Relaxed structures from a DFT study of Hf(NEtMe)4 adsorbed on hydroxylated monoclinic HfO2(-111), with 2.3 terminal OH, 2.3 bridging OH and 2.3 H2O per nm²

They can include metastable forms and reference structures, such as a clean host or a free molecule. Learned potentials proposed many of the starting structures, and made any amorphous part.

A slab (C12H56Hf37N4O84), relaxed in r2SCAN+rVV10 with the first 54 atoms held:
193
Lattice="11.8704 0 0 -4.9449 11.0328 0 0 0 35" pbc="T T F"
H 5.781 0.335 5.001
H 0.175 4.016 5.002
H 6.436 7.677 5
H 2.74 1.61 5.149
H 3.403 8.965 5.148
O 3.085 2.509 5.249
H 2.27 3.106 5.204
H 9.008 5.277 5.155
H 8.532 6.772 5.204
O 3.746 9.864 5.249
H 2.93 10.46 5.204
O -2.521 6.178 5.25
O 6.57 0.337 5.549
O 7.226 7.679 5.548
O 0.965 4.016 5.55
H 7.351 2.435 5.778
H 1.745 6.111 5.779
H -3.86 9.795 5.774
O 7.866 3.129 6.224
O 2.26 6.805 6.224
O -3.345 10.486 6.223
O 10.631 0.476 6.784
O 5.026 4.154 6.785
O -0.58 7.831 6.784
O 4.208 0.469 6.934
O -1.397 4.146 6.936
O 4.867 7.824 6.936
Hf 9.511 2.274 7.338
Hf 3.906 5.952 7.338
Hf -1.699 9.63 7.337
Hf 3.778 2.548 7.42
Hf -1.828 6.225 7.42
Hf 4.438 9.903 7.42
O 8.237 0.675 7.487
O 2.632 4.353 7.487
O -2.974 8.031 7.483
Hf 6.253 0.118 7.598
O 1.75 1.951 7.561
Hf 0.649 3.796 7.598
O 8.016 5.628 7.565
Hf 6.913 7.473 7.598
O 2.41 9.307 7.561
Hf 0.501 0.396 7.899
Hf 6.766 4.074 7.9
Hf 1.161 7.751 7.899
O 5.815 2.093 8.199
O 0.21 5.771 8.199
O 6.476 9.449 8.198
O -0.583 2.231 8.48
O 5.682 5.909 8.48
O 0.077 9.586 8.479
O 8.479 3.11 8.806
O 2.873 6.789 8.806
O -2.731 10.466 8.805
O 3.737 2.85 9.458
O -1.866 6.532 9.467
O 4.4 10.197 9.46
O 6.62 0.158 9.836
O 1.015 3.857 9.846
O 7.282 7.515 9.848
O 0.203 0.288 10.022
O 6.469 3.973 10.021
O 0.87 7.644 10.028
Hf 5.461 1.993 10.354
Hf -0.158 5.683 10.383
Hf 6.128 9.345 10.36
O 4.208 0.414 10.605
Hf -0.267 2.298 10.607
O -1.407 4.09 10.588
Hf 6.003 5.975 10.622
O 4.863 7.771 10.615
Hf 0.399 9.644 10.615
O 9.646 1.682 10.814
Hf 8.507 3.486 10.807
O 4.033 5.364 10.811
Hf 2.906 7.162 10.818
O -1.56 9.039 10.817
Hf -2.701 10.838 10.803
Hf 8.394 0.099 11.036
Hf 2.784 3.783 11.039
Hf -2.794 7.443 11.07
O 1.767 1.814 11.375
O 8.033 5.482 11.404
O 2.435 9.156 11.406
O 7.228 1.936 11.567
O 1.619 5.619 11.629
O -3.973 9.285 11.581
O 4.512 2.932 11.931
O 5.179 10.284 11.938
O -1.088 6.58 11.969
O -0.242 2.674 12.616
O 6.001 6.312 12.637
O 0.419 9.987 12.624
O 8.834 3.526 12.929
O -2.392 10.927 12.915
O 3.213 7.216 12.961
O 8.042 0.009 13.184
O 2.432 3.68 13.193
O -3.173 7.345 13.228
Hf 1.481 1.701 13.497
Hf 7.748 5.379 13.528
Hf 2.128 9.057 13.537
Hf 7.593 1.97 13.791
Hf 1.96 5.643 13.818
Hf -3.614 9.332 13.789
O 0.233 0.147 13.865
O 5.612 1.426 13.879
O 6.504 3.819 13.876
O 6.26 8.774 13.904
Hf 4.48 3.221 13.956
O 0.026 5.086 14.043
O 0.914 7.482 13.986
Hf 5.131 10.583 13.966
Hf -1.283 3.486 14.098
Hf -1.15 6.907 14.117
Hf 4.994 7.19 14.11
Hf -0.623 10.867 14.072
O -1.585 9.044 14.419
O 9.64 1.629 14.504
O 4.029 5.298 14.498
O 3.223 1.63 14.612
O 9.472 5.245 14.645
O 3.877 9.007 14.618
O 0.402 2.629 15.171
O 6.676 6.343 15.182
O 1.041 10.06 15.188
H 0.945 3.358 15.524
H 7.187 7.062 15.601
H 1.544 10.794 15.589
O 7.255 1.675 15.842
O -3.932 9.025 15.837
H 2.946 5.023 15.947
O 1.969 5.061 16.04
O -0.898 7.082 16.147
H 5.95 2.603 16.187
O 5.125 3.183 16.151
H 6.631 9.965 16.2
O 5.831 10.578 16.166
H 11.148 0.435 16.252
H 5.429 4.08 16.348
H -0.491 7.945 16.286
H 8.054 1.67 16.377
H -3.124 8.948 16.355
H 4.665 7.458 16.569
H 2.378 2.54 16.716
H 2.103 7.549 16.702
H 2.873 9.083 17.038
H -0.212 6.035 17.232
H -0.132 3.546 17.252
H -1.72 4.342 17.366
C 2.763 8.066 17.409
C 4.115 7.388 17.536
H 6.057 5.57 17.633
H 3.382 1.503 17.695
C 2.471 2.118 17.712
H 1.613 1.45 17.874
C -0.757 4.189 17.872
N 4.015 6.022 17.978
N -0.099 5.487 18.126
H 4.749 7.971 18.224
Hf 2.205 5.103 18.301
C 5.294 5.509 18.427
H 2.27 8.11 18.385
H -0.296 8.235 18.47
H -1.944 6.351 18.6
N 2.575 3.158 18.725
H 5.202 4.467 18.742
H -0.936 3.672 18.817
C -0.954 6.262 19.064
H 5.686 6.091 19.276
C -0.414 7.641 19.377
H 4.076 2.16 19.786
H 0.55 7.579 19.882
H 2.075 0.697 20.03
C 3.095 2.625 19.979
H -1.071 5.682 19.981
H -1.114 8.168 20.029
H 3.576 7.261 20.171
N 2.183 5.724 20.267
C 2.189 1.592 20.643
H 3.268 3.457 20.663
H 0.602 4.399 20.671
H 1.195 2.009 20.822
C 3.01 6.717 20.931
C 1.236 5.126 21.187
H 2.371 7.46 21.442
H 4.65 5.411 21.47
H 2.608 1.285 21.604
H 0.579 5.877 21.655
C 3.996 6.142 21.948
H 1.728 4.578 22.002
H 4.617 6.938 22.364
H 3.489 5.653 22.782

A slab (C12H56Hf37N4O84), relaxed in r2SCAN+rVV10 with the first 54 atoms held:
193
Lattice="11.8704 0 0 -4.9449 11.0328 0 0 0 35" pbc="T T F"
H 5.781 0.335 5.001
H 0.175 4.016 5.002
H 6.436 7.677 5
H 2.74 1.61 5.149
H 3.403 8.965 5.148
O 3.085 2.509 5.249
H 2.27 3.106 5.204
H 9.008 5.277 5.155
H 8.532 6.772 5.204
O 3.746 9.864 5.249
H 2.93 10.46 5.204
O -2.521 6.178 5.25
O 6.57 0.337 5.549
O 7.226 7.679 5.548
O 0.965 4.016 5.55
H 7.351 2.435 5.778
H 1.745 6.111 5.779
H -3.86 9.795 5.774
O 7.866 3.129 6.224
O 2.26 6.805 6.224
O -3.345 10.486 6.223
O 10.631 0.476 6.784
O 5.026 4.154 6.785
O -0.58 7.831 6.784
O 4.208 0.469 6.934
O -1.397 4.146 6.936
O 4.867 7.824 6.936
Hf 9.511 2.274 7.338
Hf 3.906 5.952 7.338
Hf -1.699 9.63 7.337
Hf 3.778 2.548 7.42
Hf -1.828 6.225 7.42
Hf 4.438 9.903 7.42
O 8.237 0.675 7.487
O 2.632 4.353 7.487
O -2.974 8.031 7.483
Hf 6.253 0.118 7.598
O 1.75 1.951 7.561
Hf 0.649 3.796 7.598
O 8.016 5.628 7.565
Hf 6.913 7.473 7.598
O 2.41 9.307 7.561
Hf 0.501 0.396 7.899
Hf 6.766 4.074 7.9
Hf 1.161 7.751 7.899
O 5.815 2.093 8.199
O 0.21 5.771 8.199
O 6.476 9.449 8.198
O -0.583 2.231 8.48
O 5.682 5.909 8.48
O 0.077 9.586 8.479
O 8.479 3.11 8.806
O 2.873 6.789 8.806
O -2.731 10.466 8.805
O 3.737 2.85 9.458
O -1.867 6.533 9.465
O 4.401 10.197 9.461
O 6.621 0.157 9.836
O 1.014 3.855 9.844
O 7.281 7.517 9.848
O 0.204 0.288 10.022
O 6.469 3.972 10.022
O 0.87 7.644 10.027
Hf 5.462 1.993 10.353
Hf -0.159 5.683 10.382
Hf 6.128 9.345 10.361
O 4.208 0.414 10.605
Hf -0.266 2.297 10.607
O -1.406 4.089 10.589
Hf 6.002 5.975 10.622
O 4.863 7.771 10.613
Hf 0.398 9.645 10.615
O 9.647 1.68 10.813
Hf 8.507 3.485 10.806
O 4.034 5.364 10.813
Hf 2.905 7.16 10.818
O -1.561 9.041 10.817
Hf -2.701 10.841 10.805
Hf 8.396 0.097 11.037
Hf 2.782 3.783 11.038
Hf -2.794 7.446 11.068
O 1.767 1.815 11.376
O 8.032 5.483 11.402
O 2.435 9.155 11.406
O 7.23 1.933 11.566
O 1.618 5.619 11.624
O -3.972 9.287 11.584
O 4.51 2.929 11.931
O 5.179 10.282 11.942
O -1.091 6.586 11.963
O -0.241 2.667 12.616
O 6.001 6.317 12.638
O 0.42 9.99 12.625
O 8.838 3.526 12.925
O -2.39 10.934 12.919
O 3.211 7.216 12.962
O 8.042 0.004 13.187
O 2.433 3.681 13.188
O -3.174 7.344 13.229
Hf 1.482 1.706 13.503
Hf 7.752 5.378 13.524
Hf 2.128 9.055 13.535
Hf 7.597 1.968 13.786
O 6.504 3.82 13.845
Hf 1.953 5.642 13.822
Hf -3.615 9.332 13.794
O 0.235 0.145 13.872
O 5.614 1.43 13.886
O 6.26 8.768 13.913
Hf 4.479 3.223 13.954
O 0.011 5.091 14.016
O 0.909 7.484 13.989
Hf 5.132 10.577 13.971
Hf -1.281 3.484 14.095
Hf -1.154 6.909 14.111
Hf 4.99 7.181 14.112
Hf -0.621 10.871 14.074
O -1.585 9.049 14.416
O 9.643 1.624 14.498
O 4.018 5.302 14.51
O 3.228 1.638 14.624
O 3.876 8.998 14.628
O 9.467 5.239 14.653
O 0.407 2.643 15.17
O 6.662 6.319 15.19
O 1.042 10.062 15.187
H 0.945 3.388 15.515
H 7.173 7.034 15.615
H 1.551 10.786 15.596
O 7.27 1.7 15.84
O -3.929 9.006 15.841
H 2.861 4.886 15.967
O 1.888 4.985 15.987
O 5.211 3.293 16.131
O -0.942 7.075 16.143
H 11.167 0.434 16.245
H 6 2.664 16.177
H 5.602 4.18 16.165
H 6.63 9.96 16.207
O 5.838 10.581 16.17
H -0.537 7.933 16.312
H 8.074 1.679 16.367
H 2.45 8.274 16.439
H -3.118 8.932 16.354
H 4.827 7.56 16.801
H 2.206 2.541 16.857
H -0.499 5.718 17.103
H -0.078 3.216 17.402
H 10.107 3.758 17.437
H 1.209 7.572 17.463
C 2.253 7.937 17.461
H 3.661 1.87 17.554
H -2.796 6.322 17.615
C 2.693 2.322 17.804
C 4.541 7.304 17.845
C -0.793 3.835 17.942
H 5.262 5.274 17.908
N 3.165 6.899 17.893
N -0.328 5.232 18.012
H 2.276 8.823 18.115
H 6.513 6.498 18.185
H 2.089 1.565 18.323
Hf 1.967 5.316 18.265
C 5.473 6.237 18.379
H 4.687 8.249 18.395
N 2.869 3.525 18.602
C -2.627 6.039 18.656
H 8.777 5.07 18.841
H -0.745 7.049 18.936
H -0.903 3.436 18.953
C -1.138 6.031 18.97
H 4.825 3.151 19.261
H 8.744 6.766 19.299
H 5.339 6.11 19.455
C 3.821 3.313 19.689
H -0.95 5.647 19.972
H 3.588 1.18 20.089
H 2.205 7.8 20.151
H 3.873 4.229 20.282
N 1.71 5.783 20.259
C 3.493 2.136 20.606
H 0.814 3.924 20.66
C 1.991 7.05 20.915
H 2.477 2.212 20.997
C 1.154 4.819 21.188
H 4.077 6.705 21.364
H 4.183 2.123 21.452
H 1.093 7.396 21.457
H 0.296 5.229 21.746
H 1.884 4.48 21.938
C 3.167 7.005 21.889
H 3.337 7.989 22.332
H 2.997 6.3 22.704

A slab (C12H56Hf37N4O84), relaxed in r2SCAN+rVV10 with the first 54 atoms held:
193
Lattice="11.8704 0 0 -4.9449 11.0328 0 0 0 35" pbc="T T F"
H 5.781 0.335 5.001
H 0.175 4.016 5.002
H 6.436 7.677 5
H 2.74 1.61 5.149
H 3.403 8.965 5.148
O 3.085 2.509 5.249
H 2.27 3.106 5.204
H 9.008 5.277 5.155
H 8.532 6.772 5.204
O 3.746 9.864 5.249
H 2.93 10.46 5.204
O -2.521 6.178 5.25
O 6.57 0.337 5.549
O 7.226 7.679 5.548
O 0.965 4.016 5.55
H 7.351 2.435 5.778
H 1.745 6.111 5.779
H -3.86 9.795 5.774
O 7.866 3.129 6.224
O 2.26 6.805 6.224
O -3.345 10.486 6.223
O 10.631 0.476 6.784
O 5.026 4.154 6.785
O -0.58 7.831 6.784
O 4.208 0.469 6.934
O -1.397 4.146 6.936
O 4.867 7.824 6.936
Hf 9.511 2.274 7.338
Hf 3.906 5.952 7.338
Hf -1.699 9.63 7.337
Hf 3.778 2.548 7.42
Hf -1.828 6.225 7.42
Hf 4.438 9.903 7.42
O 8.237 0.675 7.487
O 2.632 4.353 7.487
O -2.974 8.031 7.483
Hf 6.253 0.118 7.598
O 1.75 1.951 7.561
Hf 0.649 3.796 7.598
O 8.016 5.628 7.565
Hf 6.913 7.473 7.598
O 2.41 9.307 7.561
Hf 0.501 0.396 7.899
Hf 6.766 4.074 7.9
Hf 1.161 7.751 7.899
O 5.815 2.093 8.199
O 0.21 5.771 8.199
O 6.476 9.449 8.198
O -0.583 2.231 8.48
O 5.682 5.909 8.48
O 0.077 9.586 8.479
O 8.479 3.11 8.806
O 2.873 6.789 8.806
O -2.731 10.466 8.805
O 3.735 2.826 9.451
O -1.874 6.516 9.46
O 4.398 10.182 9.457
O 6.615 0.169 9.839
O 1.002 3.833 9.832
O 7.278 7.515 9.85
O 0.204 0.284 10.019
O 6.47 3.966 10.02
O 0.857 7.65 10.023
Hf 5.476 1.981 10.331
Hf -0.149 5.677 10.356
Hf 6.128 9.345 10.355
O 4.207 0.418 10.618
Hf -0.274 2.28 10.613
O -1.399 4.087 10.626
Hf 5.996 5.967 10.643
O 4.876 7.765 10.639
Hf 0.382 9.652 10.664
O 9.632 1.682 10.789
Hf 8.506 3.484 10.812
O 4.032 5.355 10.782
Hf 2.906 7.163 10.806
O -1.571 9.032 10.813
Hf -2.69 10.833 10.821
Hf 8.39 0.101 11.025
Hf 2.767 3.789 10.997
Hf -2.819 7.445 11.044
O 1.769 1.791 11.385
O 8.039 5.472 11.402
O 2.431 9.159 11.371
O 1.626 5.625 11.547
O 7.214 1.943 11.596
O -3.971 9.296 11.589
O 4.543 2.965 11.897
O -1.088 6.604 11.936
O 5.196 10.308 11.918
O -0.279 2.579 12.63
O 5.987 6.216 12.669
O 0.376 9.978 12.676
O 8.801 3.508 12.952
O 3.24 7.196 12.953
O -2.36 10.902 13.003
O 8.05 0.004 13.138
O 2.406 3.673 13.102
O -3.176 7.331 13.18
Hf 1.479 1.695 13.506
Hf 7.736 5.354 13.541
Hf 2.113 9.037 13.483
Hf 7.58 1.922 13.816
Hf 4.49 3.237 13.845
Hf 1.994 5.614 13.774
Hf -3.606 9.302 13.79
O 0.25 0.119 13.914
O 5.599 1.408 13.937
O 0.005 5.051 13.87
O 0.899 7.452 13.864
O 6.253 8.746 13.861
Hf 5.135 10.571 13.935
Hf -1.129 6.882 13.971
Hf -1.283 3.482 14.093
O 6.518 3.767 14.071
Hf 4.98 7.175 14.168
Hf -0.62 10.872 14.302
O 4.03 5.218 14.439
O 9.611 1.609 14.529
O -1.594 8.935 14.512
O 3.239 1.744 14.575
O -2.368 5.281 14.622
O 3.873 9.033 14.583
O 1.171 9.949 15.117
O 0.387 2.656 15.184
O 6.766 6.365 15.158
H 7.265 7.12 15.53
H 1.72 10.7 15.455
H 0.9 3.375 15.598
O 7.3 1.152 15.835
O 1.679 5.302 15.825
O 7.862 8.931 15.841
H 8.169 1.007 16.232
H 0.382 6.163 16.157
O -0.431 6.773 16.152
H 6.637 9.91 16.16
O 5.815 10.509 16.163
H 2.13 0.243 16.3
H 11.1 0.374 16.286
H 7.786 3.978 16.335
H -0.063 7.652 16.316
H 2.479 5.379 16.354
O 4.582 7.386 16.428
H -3.227 8.951 16.401
H 2.865 2.642 16.649
H 5.497 4.92 16.555
H 4.429 8.334 16.575
N 4.217 0.151 16.76
H -1.152 9.102 16.938
H 5.31 7.088 16.986
C 2.813 0.53 17.114
H 2.656 9.585 17.118
H 0.523 9.524 17.265
C 7.642 3.685 17.388
C -0.507 9.861 17.396
C 2.572 1.984 17.464
H 4.295 3.989 17.452
C 5.323 4.355 17.477
H 1.506 2.143 17.643
H 8.304 2.829 17.563
N 6.259 3.256 17.587
Hf 5.932 1.252 17.764
H 7.567 5.757 18.048
H 4.173 9.899 17.969
H -2.442 10.964 17.98
H 9.168 5.039 18.069
C 3.077 9.89 18.082
C 8.113 4.838 18.267
H 5.388 5.051 18.331
H 3.106 2.249 18.375
N 7.537 0.163 18.469
H -0.739 9.883 18.464
H 2.829 9.101 18.811
H 9.388 0.976 19.053
H 7.994 4.609 19.328
C 8.377 0.804 19.471
N 5.066 1.371 19.642
H 4.363 3.348 19.6
H 7.962 1.795 19.689
H 0.532 10.395 20.124
C 4.618 2.576 20.329
C 4.924 0.219 20.514
H 4.055 10.104 20.632
H -1.075 10.955 20.636
H 6.533 3.482 20.718
C 8.525 0.043 20.785
H 3.689 2.363 20.884
C 5.659 3.155 21.283
H 2.61 10.912 21.253
H 5.313 0.414 21.523
H 9.151 0.609 21.479
H 5.258 4.016 21.824
H 5.987 2.421 22.021

A slab (C12H56Hf37N4O84), relaxed in r2SCAN+rVV10 with the first 54 atoms held:
193
Lattice="11.8704 0 0 -4.9449 11.0328 0 0 0 35" pbc="T T F"
H 5.781 0.335 5.001
H 0.175 4.016 5.002
H 6.436 7.677 5
H 2.74 1.61 5.149
H 3.403 8.965 5.148
O 3.085 2.509 5.249
H 2.27 3.106 5.204
H 9.008 5.277 5.155
H 8.532 6.772 5.204
O 3.746 9.864 5.249
H 2.93 10.46 5.204
O -2.521 6.178 5.25
O 6.57 0.337 5.549
O 7.226 7.679 5.548
O 0.965 4.016 5.55
H 7.351 2.435 5.778
H 1.745 6.111 5.779
H -3.86 9.795 5.774
O 7.866 3.129 6.224
O 2.26 6.805 6.224
O -3.345 10.486 6.223
O 10.631 0.476 6.784
O 5.026 4.154 6.785
O -0.58 7.831 6.784
O 4.208 0.469 6.934
O -1.397 4.146 6.936
O 4.867 7.824 6.936
Hf 9.511 2.274 7.338
Hf 3.906 5.952 7.338
Hf -1.699 9.63 7.337
Hf 3.778 2.548 7.42
Hf -1.828 6.225 7.42
Hf 4.438 9.903 7.42
O 8.237 0.675 7.487
O 2.632 4.353 7.487
O -2.974 8.031 7.483
Hf 6.253 0.118 7.598
O 1.75 1.951 7.561
Hf 0.649 3.796 7.598
O 8.016 5.628 7.565
Hf 6.913 7.473 7.598
O 2.41 9.307 7.561
Hf 0.501 0.396 7.899
Hf 6.766 4.074 7.9
Hf 1.161 7.751 7.899
O 5.815 2.093 8.199
O 0.21 5.771 8.199
O 6.476 9.449 8.198
O -0.583 2.231 8.48
O 5.682 5.909 8.48
O 0.077 9.586 8.479
O 8.479 3.11 8.806
O 2.873 6.789 8.806
O -2.731 10.466 8.805
O 3.742 2.855 9.464
O -1.867 6.531 9.462
O 4.403 10.207 9.454
O 6.618 0.162 9.841
O 1.017 3.844 9.839
O 7.282 7.518 9.837
O 0.205 0.292 10.023
O 6.471 3.974 10.022
O 0.863 7.646 10.022
Hf 5.457 1.998 10.367
Hf -0.143 5.674 10.358
Hf 6.127 9.345 10.356
O 4.205 0.415 10.604
Hf -0.261 2.295 10.614
O -1.403 4.094 10.586
Hf 6.001 5.975 10.62
O 4.864 7.766 10.584
Hf 0.394 9.648 10.619
O 9.652 1.682 10.833
Hf 8.51 3.495 10.807
O 4.047 5.364 10.83
Hf 2.906 7.164 10.812
O -1.565 9.039 10.816
Hf -2.703 10.84 10.81
Hf 8.395 0.096 11.029
Hf 2.791 3.781 11.05
Hf -2.82 7.459 11.048
O 1.779 1.808 11.392
O 8.026 5.49 11.401
O 2.428 9.157 11.392
O 7.235 1.942 11.569
O 1.629 5.618 11.579
O -3.978 9.292 11.573
O -1.093 6.6 11.944
O 5.157 10.231 11.937
O 4.518 2.932 11.957
O -0.226 2.696 12.61
O 6.034 6.377 12.639
O 0.412 9.996 12.633
O 8.83 3.563 12.931
O 3.242 7.227 12.95
O -2.363 10.899 12.94
O 8.043 0.002 13.167
O 2.438 3.68 13.197
O -3.173 7.367 13.202
Hf 1.483 1.707 13.513
Hf 7.742 5.39 13.538
Hf 2.145 9.062 13.52
O 0.199 0.169 13.704
Hf 7.594 1.961 13.77
Hf 1.998 5.647 13.805
Hf -3.6 9.356 13.811
O 5.611 1.402 13.887
O 6.515 3.799 13.888
O 0.01 5.098 13.918
O 0.91 7.497 13.884
Hf 4.483 3.23 14.005
Hf -1.131 6.906 13.971
O 6.307 8.794 14.038
Hf 5.142 10.596 13.958
Hf -1.273 3.516 14.072
Hf 5.003 7.188 14.121
Hf -0.611 10.855 14.106
O 9.634 1.647 14.457
O 4.026 5.304 14.497
O -1.546 8.942 14.464
O 3.216 1.628 14.628
O 9.487 5.305 14.644
O 3.889 9.008 14.621
O 0.359 2.639 15.194
O 6.65 6.314 15.164
O 1.057 10.018 15.204
H 0.872 3.348 15.623
H 1.58 10.751 15.59
O 7.307 1.504 15.816
O -3.679 9.858 15.819
O 1.658 5.359 15.854
H 10.991 0.74 16.134
H 6.009 2.423 16.147
O 5.194 3.006 16.135
H 6.603 5.903 16.053
O 5.856 10.822 16.125
H 0.371 6.304 16.187
O -0.433 6.918 16.177
H -0.062 7.812 16.232
H 6.781 10.393 16.166
H 8.137 1.503 16.303
H 2.457 5.367 16.394
H -3.01 9.476 16.391
H 2.792 7.468 16.596
H 8.48 4.707 16.732
H 4.545 7.59 16.771
H 2.685 2.861 16.893
H 4.91 3.147 17.078
H 8.362 6.968 17.194
H 3.535 9.748 17.16
C 3.598 7.614 17.329
H 7.321 3.556 17.408
C 7.874 4.47 17.617
H 6.339 8.319 17.559
C 2.35 2.902 17.931
N 6.975 5.578 17.937
C 3.444 8.998 17.946
H 1.494 2.23 18.017
H 2.006 3.912 18.15
C 7.777 6.795 18.109
N 3.621 6.504 18.272
H 8.578 4.273 18.442
H 1.514 6.293 18.391
C 6.944 8.025 18.417
H 2.467 9.115 18.418
H 3.753 1.432 18.588
H 7.589 8.872 18.655
H 4.219 9.185 18.692
N 4.644 3.307 18.829
H 6.103 1.76 18.937
C 3.454 2.455 18.866
Hf 5.151 5.32 18.882
H 8.513 6.631 18.913
C 2.391 6.386 19.044
H 6.29 7.866 19.283
C 5.742 2.623 19.515
H 6.607 3.283 19.659
H 2.418 5.484 19.668
H 2.23 7.239 19.715
H 3.081 2.389 19.901
H 5.438 2.275 20.51
H 7.534 5.259 20.632
N 5.496 5.75 20.842
H 4.328 8.267 21.025
C 6.844 5.673 21.375
H 3.532 5.972 21.521
H 7.245 6.655 21.661
C 4.545 6.267 21.814
C 4.584 7.785 21.971
H 6.887 5.027 22.264
H 5.576 8.131 22.269
H 3.873 8.117 22.73
H 4.727 5.79 22.789

A slab (C12H56Hf37N4O84), relaxed in r2SCAN+rVV10 with the first 54 atoms held:
193
Lattice="11.8704 0 0 -4.9449 11.0328 0 0 0 35" pbc="T T F"
H 5.781 0.335 5.001
H 0.175 4.016 5.002
H 6.436 7.677 5
H 2.74 1.61 5.149
H 3.403 8.965 5.148
O 3.085 2.509 5.249
H 2.27 3.106 5.204
H 9.008 5.277 5.155
H 8.532 6.772 5.204
O 3.746 9.864 5.249
H 2.93 10.46 5.204
O -2.521 6.178 5.25
O 6.57 0.337 5.549
O 7.226 7.679 5.548
O 0.965 4.016 5.55
H 7.351 2.435 5.778
H 1.745 6.111 5.779
H -3.86 9.795 5.774
O 7.866 3.129 6.224
O 2.26 6.805 6.224
O -3.345 10.486 6.223
O 10.631 0.476 6.784
O 5.026 4.154 6.785
O -0.58 7.831 6.784
O 4.208 0.469 6.934
O -1.397 4.146 6.936
O 4.867 7.824 6.936
Hf 9.511 2.274 7.338
Hf 3.906 5.952 7.338
Hf -1.699 9.63 7.337
Hf 3.778 2.548 7.42
Hf -1.828 6.225 7.42
Hf 4.438 9.903 7.42
O 8.237 0.675 7.487
O 2.632 4.353 7.487
O -2.974 8.031 7.483
Hf 6.253 0.118 7.598
O 1.75 1.951 7.561
Hf 0.649 3.796 7.598
O 8.016 5.628 7.565
Hf 6.913 7.473 7.598
O 2.41 9.307 7.561
Hf 0.501 0.396 7.899
Hf 6.766 4.074 7.9
Hf 1.161 7.751 7.899
O 5.815 2.093 8.199
O 0.21 5.771 8.199
O 6.476 9.449 8.198
O -0.583 2.231 8.48
O 5.682 5.909 8.48
O 0.077 9.586 8.479
O 8.479 3.11 8.806
O 2.873 6.789 8.806
O -2.731 10.466 8.805
O 3.735 2.838 9.461
O -1.87 6.516 9.458
O 4.393 10.183 9.46
O 6.617 0.161 9.839
O 1.012 3.834 9.839
O 7.273 7.524 9.853
O 0.208 0.287 10.018
O 6.465 3.97 10.025
O 0.863 7.643 10.022
Hf 5.465 1.995 10.359
Hf -0.143 5.669 10.357
Hf 6.116 9.351 10.365
O 4.204 0.415 10.609
Hf -0.267 2.286 10.613
O -1.394 4.09 10.628
O 4.867 7.768 10.639
Hf 0.392 9.644 10.607
Hf 5.991 5.977 10.667
O 9.637 1.685 10.777
Hf 8.505 3.482 10.799
O 4.036 5.352 10.806
Hf 2.911 7.151 10.819
O -1.571 9.037 10.796
Hf -2.698 10.84 10.805
Hf 8.399 0.106 11.037
Hf 2.788 3.768 11.036
Hf -2.819 7.454 11.034
O 1.768 1.798 11.397
O 8.039 5.48 11.379
O 2.43 9.15 11.389
O 7.228 1.942 11.573
O 1.628 5.607 11.572
O -3.978 9.296 11.6
O 4.523 2.933 11.947
O -1.088 6.615 11.93
O 5.206 10.332 11.928
O -0.28 2.558 12.635
O 0.388 9.982 12.619
O 5.999 6.266 12.694
O 8.819 3.525 12.927
O -2.401 10.888 12.941
O 3.232 7.185 12.974
O 8.035 0.013 13.16
O 2.418 3.653 13.174
O -3.18 7.329 13.178
Hf 1.47 1.687 13.527
Hf 7.743 5.349 13.49
Hf 2.115 9.041 13.488
Hf 7.587 1.948 13.803
O -0.005 5.072 13.849
Hf 1.992 5.619 13.781
O 6.246 8.739 13.847
Hf -3.638 9.299 13.785
O 5.598 1.385 13.892
O 0.894 7.473 13.877
O 0.276 0.104 14.039
Hf 4.472 3.21 13.976
O 6.514 3.782 13.961
Hf -1.142 6.881 13.958
Hf 5.131 10.581 13.983
Hf -1.279 3.49 14.086
Hf -0.628 10.839 14.095
Hf 4.965 7.208 14.257
O -1.598 8.954 14.445
O 9.62 1.637 14.513
O 4.015 5.244 14.496
O 3.867 9.023 14.501
O 3.208 1.617 14.62
O 9.496 5.278 14.627
O 6.806 6.34 15.149
O 0.401 2.7 15.18
O 1.049 9.993 15.176
H 0.905 3.449 15.56
H 1.553 10.722 15.588
H 7.722 7.813 15.727
O 1.611 5.263 15.831
O 7.239 1.562 15.853
O 7.868 8.772 15.886
H 6.748 5.852 15.973
O -0.422 6.898 16.149
O 5.482 10.47 16.148
H 5.939 2.416 16.198
O 5.085 2.971 16.207
H 0.366 6.267 16.172
H -0.036 7.784 16.222
H 10.571 0.364 16.371
H 8.033 1.582 16.395
H 2.399 5.256 16.381
H -1.442 10.096 16.511
H 5.331 3.825 16.578
H 2.642 7.539 16.55
H 3.375 9.133 16.599
H -3.702 10.989 16.579
H 4.427 5.487 16.657
N 4.784 7.569 16.755
H 3.6 0.798 16.983
C 3.442 8.137 17.016
H 8.32 5.219 17.155
H -2.607 7.562 17.278
C -1.387 10.802 17.349
H -0.202 1.566 17.363
C 4.829 6.213 17.379
Hf 6.397 9.043 17.474
H 5.878 5.959 17.566
N -3.885 10.915 17.579
H -1.885 5.291 17.695
H -0.459 10.589 17.884
H 3.932 10.675 17.901
C 0.589 1.206 18.019
H 1.394 1.949 17.977
C 8.963 5.556 17.973
H 3.226 8.194 18.086
C -2.994 7.07 18.169
C -2.591 10.565 18.241
H 2.991 6.004 18.549
N 7.546 7.594 18.465
H -2.626 9.521 18.543
C 4.073 6.008 18.693
H 8.699 5.003 18.876
C 4.248 10.68 18.941
H 0.206 1.132 19.035
H -2.309 7.332 18.997
H 4.354 5.039 19.112
N 5.464 9.894 19.145
H 2.428 0.129 19.151
H 9.342 0.697 19.246
H 4.308 6.775 19.431
H 3.41 10.293 19.539
H 6.799 5.918 19.561
C 7.051 6.979 19.688
H 6.153 7.48 20.044
H -4.04 9.228 20.385
H 7.802 7.029 20.492
C 5.775 9.919 20.577
H -4.198 10.951 20.715
C 7.253 9.969 20.934
H 5.298 10.802 21.025
H 5.305 9.059 21.083
H 7.385 9.785 22.003
